- Sn2PdTi6 [P-62m, #189]: r2SCAN total magnetic moment per atom 0.00 μB/atom
- PuCs2Br4Cl2 [C2/m, #12]: r2SCAN+rVV10 total magnetic moment per atom 0.00 μB/atom
- MnBr4 [C2/c]: r2SCAN+U+rVV10 total magnetic moment per atom 0.60 μB/atom
- V3TiO8 [Cc, #9]: r2SCAN+U total magnetic moment per atom 0.25 μB/atom
- FePCl8 [Pbcm, #57]: r2SCAN+U+rVV10 total magnetic moment per atom 0.00 μB/atom
- ordered Zr1.5Ti0.5Zn [Cmmm, #65]: r2SCAN total magnetic moment per atom 0.00 μB/atom
- NpCuCl6 [C2/m, #12]: r2SCAN+rVV10 total magnetic moment per atom 0.25 μB/atom
- 6H-IrSrO3 [C2/c, #15]: r2SCAN total magnetic moment per atom 0.20 μB/atom
- AlAcIO6 [P312, #149]: r2SCAN total magnetic moment per atom 0.11 μB/atom
- YCa [P-3m1, #164]: r2SCAN total magnetic moment per atom 0.34 μB/atom
- Ba4SbS2 [Cmcm, #63]: r2SCAN+rVV10 total magnetic moment per atom 0.14 μB/atom
- V2TiSb [Ama2, #40]: r2SCAN total magnetic moment per atom 0.00 μB/atom
- CoPt9Sn2 [P4/mmm]: r2SCAN total magnetic moment per atom 0.00 μB/atom
- CrPO4F [P-1, #2]: r2SCAN+U total magnetic moment per atom 0.29 μB/atom
- PuLa2Cs3Se6 [C2/m, #12]: r2SCAN+rVV10 total magnetic moment per atom 0.42 μB/atom
- GeVMoO6 [Pc, #7]: r2SCAN+U total magnetic moment per atom 0.00 μB/atom